Simulation summary

formula	symmetry	case	method	remark	result
MeSO3H adsorbed on amorphous HfO2 with 6.7 OH per nm²	-	molecular adsorbate, areal density 0.84 nm⁻²	r²SCAN+rVV10	one small patch, and a learned potential made the glass; at best metastable, as a reacted form is lower in r2SCAN+rVV10	Q_Bader(adsorbate), net -0.09 e; adsorption-induced vacuum level shift 0.59 eV
CH2NCH2 adsorbed on NiSi(111) exposing both Ni and Si atoms	-	-	rev-vdW-DF2	this method missed its lab check	formation energy (gas-phase references: CH4, NH3, H2) 1.18 eV
Cl interstitial in amorphous Ga-Zn-O (Ga:Zn = 1:5)	-	where the charge -1 state is a chloride ion with Cl bound to one Zn at 2.33 Å and another at 2.59 Å, Fermi energy at the conduction band edge, relative to half a Cl2 molecule	r²SCAN	a learned potential made the glass; not checked against measurements; one site in one model	formation energy of the defect in the -1 charge state -1.66 eV
the aqueous conversion of [Fe(CH2O2)(OH)(H2O)4]²⁺ (octahedral, sextet, ligand bound by 1 carboxyl O, protonated at carboxyl O) to [Fe(CHO2)(H2O)5]²⁺ (octahedral, sextet, ligand bound by 1 carboxyl O)	-	balanced by liquid water; ligand, in any protonation state: formate	LC-ωPBE-D3(BJ)/SMD//B3LYP-D4 with no outer waters	not checked against measurements	ΔG⦵ at 25 °C -1.8 kJ/mol
gaseous InCl2(NEt2)	-	name: dichloro(diethylamido)indium	r²SCAN-D4//ωB97X-D3(BJ)	not checked against measurements; the ion is at best metastable	adiabatic IP 7.52 eV
substitutional W at the Si site 4.2 Å below the Si-terminated (011) surface of MnP-type RhSi	-	unit cell with b < a < c	rev-vdW-DF2	a whole plane shifted sideways, so it may depend on the slab's size	height h of W above the top atoms of the bare surface -4.21 Å; shift of W from its lattice site 0.46 Å; r(W–nearest Rh) 2.41 Å; r(W–nearest Si) 2.78 Å; W Bader charge 1.04 e; largest shift in a host atom's position 0.53 Å
rutile TiO2 with 1 Ti replaced by Al and 1 by Sb in a supercell of 8 formula units	-	lowest-energy ordering found, stress-free Cm structure, ideal rutile setting with a ≤ b, clamped single-domain response at 0 K	PBEsol	the same calculation in r2SCAN+rVV10 missed its lab check; functionals disagree on whether it's polar; the cell is polar, so this may be a frozen ferroelectric's response; undoped rutile TiO2 comes out much too soft	εr along c between E = −1 and +1 MV/cm 139; change in c-axis polarization on applying 1 MV/cm along c with the stiffer polarity 11.92 μC cm⁻²; stored energy density at 1 MV/cm along c (stiffer field polarity) 5.31 J/cm³; P(1 MV/cm) − P(0) along c in the softer sense 12.56 μC cm⁻²; stored energy density W at E = 1 MV/cm (E ∥ c, softer sense) 5.68 J/cm³
pristine Ru(0001)	-	ordered monolayer of the amine C4H11N (R-NH2 → RNH2*, R = butyl), 5.29 molecules per square nanometre, with 1 in the computational cell	rev-vdW-DF2	not checked against measurements	average reaction energy per adsorbate (uncoated surface and gas as reference, negative = favourable) -1.28 eV; energy change per unit area on reaction of the gas with the uncoated surface (negative if energy is released) -6.8 eV/nm²; work function Φ of the uncoated substrate 5.33 eV
diamond cubic elemental silicon	Fd-3m, No. 227	substitutional Au impurity paired with a H interstitial defect (Au_Si–H_i), charge 0, spin 1, about Cs symmetry, nucleus: Si with 1 H at 1.69 Å, 3 Si at 2.33 to 2.35 Å and 1 Au at 2.55 Å, 2.55 Å from the atom with the most spin	HSE06	the ground state is unsure	local spin population from Voronoi analysis 0.097 electrons; s-orbital spin population in the atom's PAW sphere 0.001 electrons; spin-up minus spin-down p occupation in the atom's PAW sphere 0.039 electrons; d-orbital spin population in the atom's PAW sphere 0.004 electrons
the reaction CH4* → CH3* + H* on Rh(111) precovered with 7.9 CH3 per nm²	-	1.01 nm² cell	harmonic transition-state theory on optB88-vdW//rev-vdW-DF2	the same calculation in rev-vdW-DF2 missed its lab check on clean surfaces' barriers; the barrier may be too high, as the path starts above the reactants' lowest state; the layer rearranges into a higher form than its reference, and a lower one may exist; the search may have missed a lower arrangement of the layer	200 °C forward rate constant, log10(k/s⁻¹) -5.4; 300 °C forward rate constant, log10(k/s⁻¹) -2.8; 400 °C forward rate constant, log10(k/s⁻¹) -1.0; log10 of the unblocked reaction probability per gas-surface encounter at 300 °C (no blocking by the layer) -14.0
surface reaction CHC(O)CC(C)O_ads → CC(O)CC(C)O_ads + H_ads on single-crystal Mo(321)	-	-	r²SCAN+rVV10//rev-vdW-DF2	not checked against measurements	surface reaction energy ΔE, each adsorbate in its own cell 0.01 eV
a-InGaZnO4 (low density, 4.75 g/cc)	-	O atom (bonded to 2 In and 2 Zn; 3.91 Å from the defect) at interstitial H (charge +1; as a hydroxyl; nearest metals Zn at 2.5 Å, Ga at 2.6 Å, Zn at 2.6 Å, In at 2.6 Å and In at 2.8 Å)	HSE06 on r²SCAN geometries	such values missed their lab check; a learned potential made the glass; the sign means little, as η is near 1	¹⁷O quadrupolar coupling constant C_Q 2.52 MHz
amorphous Si3N4 (NH2: 4.3 nm⁻², NH: 4.3 nm⁻²)	-	surface Si atom (bonded to 5 N; 3.0 Å below the adsorbate-free surface's top heavy atom) beside reacted benzaldehyde (inserted into a surface Si-N bond), at a coverage of 0.86/nm²	HSE06 ΔSCF on r²SCAN+rVV10 geometries	its lab check passed, but had no case like this; one small patch, and a learned potential made the glass; the surface is metastable, as it has a lower form; other products may be lower	Si 2p3/2 core-level binding energy (CLBE, from the surface's pre-adsorption vacuum level, aligned to one measured peak) 105.69 eV; Si 2p3/2 CLS relative to the substrate component 0.42 eV
electron-attachment-induced cleavage of vapor-phase GeBrI2 into neutral GeBrI and the atomic iodine anion	-	-	B2GP-PLYP-D3(BJ)//ωB97X-D3(BJ)	not checked against measurements	0 K thermochemical threshold energy -1.88 eV
monoclinic hafnium zirconate	Pc, No. 7	substitutional F impurity at the O site paired with the O vacancy (FO–VO), atomically ordered alloy, global-minimum geometry for each charge state q	DD-r²SCAN	the supercell may bias an open shell's anisotropy; not checked against measurements	P_min (q = 0), lowest principal value of the elastic dipole tensor Pij (P > 0 for expansion) -4.0 eV; middle principal value of the elastic dipole tensor Pij at q = 0 (positive = expands the crystal) 0.0 eV; highest principal component of the elastic dipole tensor, P_max (charge state 0, positive for expansion of the host) 4.3 eV
iPrOH adsorbed on amorphous SiO2 with 4.1 Si-CH3 per nm²	-	molecular adsorbate, areal density 0.69 nm⁻²	HSE06-D3//r²SCAN+rVV10	not checked against measurements; one small patch, and a learned potential made the glass	adsorption energy (negative if bound) -0.57 eV
Co(C2H5)Cl(ads) → CoCl(ads) + C2H5(ads) on mixed-terminated (Al/Co) CoAl(110)	-	-	rev-vdW-DF2	-	cobalt-carbon distance in the activated complex (bond being broken) 2.35 Å; magnitude of the TS imaginary frequency with the slab atoms held fixed 79 cm-1; Bader charge on the adsorbate in the transition state (net) -0.71 e; zero-point energy contribution to the forward activation barrier -0.03 eV
bare RuAl(110)	-	S atom (in F3S; bonded to 3 F, and to Ru of the surface) of reacted SF6 (split into F3S (on Ru), 2 × F (on Al and Ru) and F (on Al)), coverage 1.00 per nm²	RPBE ΔSCF on r²SCAN+rVV10 geometries	its lab check passed, but had no case like this; other products may be lower	S 2p3/2 BE (vs. EF, one-point calibration to experiment) 166.89 eV
gaseous ScCl3(PH3)⁻	-	doublet, anion of: trichloro(phosphine)scandium	ωB97X-D3(BJ)	-	Hirshfeld charge on Sc 0.14 e; lowest Hirshfeld (stockholder) charge at any one chlorine centre -0.41 e; highest q_Hirshfeld among the Cl atoms -0.40 e; Hirshfeld charge of the phosphine ligand 0.06 e; integrated spin density on the Sc atom (Hirshfeld partitioning) 0.80; unpaired spin population on each chlorine from Hirshfeld analysis 0.02
silicon (space group Fd-3m) substitutionally doped with bismuth to 7.7×10²⁰ atoms/cm³ (1.56 atomic percent)	-	periodic dopants in the neutral charge state, lattice vectors of the r2SCAN-relaxed undoped host, spin-orbit effects omitted	r²SCAN	the same calculation in HSE06 missed its lab check	optical mass for the same number of electrons added to the frozen bands of the undoped host 0.362 m_0; bare plasma energy for the same number of electrons in the rigid bands of the undoped host 1.72 eV
amorphous mixed oxide of indium, gallium and zinc in the atomic proportions 2:1:1	-	O atom (of a hydroxyl; neighbours Zn at 2.06 Å (which has 5 O), Ga at 2.08 Å (5 O), In at 2.12 Å (6 O); H at 0.997 Å; 1.0 Å from the defect) at interstitial H (charge +1; as a hydroxyl; nearest metals Zn at 2.5 Å, Ga at 2.5 Å, In at 2.6 Å, Ga at 2.7 Å and In at 2.8 Å)	LAK ΔSCF on r²SCAN geometries	a learned potential made the glass; without the cell's charged background, about 0.2 eV higher per unit of positive charge	O 1s binding energy relative to the average for oxygen in the defect-free film 1.72 eV
gaseous Ir(MeCp)(C2H4)2	-	name: bis(ethylene)(methylcyclopentadienyl)iridium	ωB97M-V without VV10//ωB97X-D3(BJ)	-	μ_tot 1.99 D
electron-attachment-induced cleavage of vapor-phase SiOBr2 into neutral SiBr2 and the atomic oxygen anion	-	-	PBE0-D3(BJ)//ωB97X-D3(BJ)	not checked against measurements	0 K thermochemical threshold energy 3.95 eV
dissociative ionization of gas-phase SbBr2(NH2) by electron impact to give SbBr(NH2)⁺ + Br + 2e⁻	-	-	r²SCAN-D4//ωB97X-D3(BJ)	not checked against measurements	0 K thermochemical threshold energy 10.18 eV
tin-doped Hf0.5Zr0.5O2 in the polar Pca2_1 phase, Sn on 12.5% of cation sites	-	no applied stress, one quasirandom Hf14Zr14Sn4O64 supercell, lowest-energy route found for polarity inversion of 32 f.u., path unconstrained	HSE06 on r²SCAN+rVV10 geometries	not checked against measurements; the saddle is unconfirmed	transition-state energy for polarization switching, relative to the initial polar state 3.4 meV per formula unit
the reaction AlH2(CH3)* → AlH2* + CH3* on Al-terminated θ-CuAl2(001)	-	-	harmonic transition-state theory on optB88-vdW//rev-vdW-DF2	the same calculation in rev-vdW-DF2 missed its lab check on barriers	200 °C forward rate constant, log10(k/s⁻¹) 6.1; 300 °C forward rate constant, log10(k/s⁻¹) 7.1; 400 °C forward rate constant, log10(k/s⁻¹) 7.8; log10 of the site-normalized backward rate constant in s⁻¹ at unit coverages, 300 °C 8.5; reactive sticking coefficient at 300 °C (log10) 0.0
the gas-phase dissociation CdO⁻ → Cd + O⁻	-	-	ωB97M-V//ωB97X-D3(BJ)	not checked against measurements	dissociation energy at 0 K 1.41 eV
parallel-stacked bilayer WS2 in AbA BcB registry	-	under -2% biaxial strain, stacking listed bottom to top, anions in uppercase	HSE06-D3(BJ) on r²SCAN+rVV10 geometries	not checked against measurements	change in electrostatic potential from the bottom vacuum to the top vacuum -42.0 mV
H2O2-mediated cleavage of the Sn–N bond in aqueous solution (O–O bond preserved, oxidised tin nitride surface modelled as a Sn(OH)3-NHSn(OH)3 cluster)	-	3 additional explicit waters, etchant concentration 1 mol/L, via initial coordination of the entering group to the metal	ωB97M-V/C-PCM//B3LYP-D4	this method missed its lab check; a lower path may exist; the metal has fewer neighbors than in many solids, so may react far more easily than its film; the metal may hold too few waters; ωB97M-V's barriers on metals are below measured ones; forms with a further bridge, which can be much lower, were left out	Gibbs free energy barrier at 25 °C (largest rise from the reactants or any preceding minimum) 100.1 kJ/mol; common logarithm of the transition-state theory (TST) rate per bond per second in 1 molar etchant at 25 °C -4.7
P21/c monoclinic Hf0.5Zr0.5O2 with 3.12% Y and 3.12% Sc cation-site substitution and 1.56% compensating O-site vacancies	-	cell and ions relaxed to zero stress, single Hf15Zr15YScO63 SQS cell	r²SCAN+rVV10	not checked against measurements	calculated bandgap energy (counting any defect levels) 4.00 eV
bare W(110) surface	-	bis(cyclopentadienyl)dimethylhafnium adsorbed on a full inhibitor layer of ethanol (bound by EtOH → C2H5O* + ½ H2; 6.7 per nm²), at a gas pressure of 10 Pa, in a 1.48 nm² simulation cell	transition-state theory on r²SCAN+rVV10	not checked against measurements; with estimated vibrations	log10 of the equilibrium fractional coverage by the intact molecule at 250 °C, ignoring reactions -8.9
gaseous Si(OMe)3(OAc)⁻	-	doublet, anion of: (acetato)trimethoxysilane	ωB97X-D3(BJ)	the ion is at best metastable	zero-point energy 4.898 eV